Calculated properties

Formula & Space group & Method & Theoretical max. energy gap near E_F [eV] & Theoretical HOMO-LUMO energy gap ΔE_HL [eV] \\
\hline
hexagonal Mg2Zr3O8 & P6_3mc, hexagonal & PBE0@PBE & 6.782 & 6.782 \\